DFT results

compound  space group  case  theory  remark  electron work function [eV]
NiSi  -  (001) film, ~11 Å thick  DFT-PBE  -  4.71
Pb2Si  Imm2  (010) surface, 13.9 Å film  DFT-PBE  doubtful: the cells may differ in a second way, such as a distortion that only some of them made, so their differences needn't come from the stated change  3.64